With GGA-PBEsol, we obtain for Sc4BiSb3S4 [I4mm] a lowest optical phonon at the zone centre (negative if imaginary) of 44.55 cm⁻¹.